DFT results

Within DFT-r2SCAN, the complex formed by a H interstitial defect and Al on a lattice site in Ge (at the measured lattice, charge 0, atom: Ge with 1 H at 1.59 Å and 3 Ge at 2.43 to 2.44 Å, 1.6 Å from the defect) is found to have a ground-state q_Bader(Ge) of 0.23 e and a shift in the QTAIM atomic charge of Ge from its value in the defect-free crystal of 0.23 e.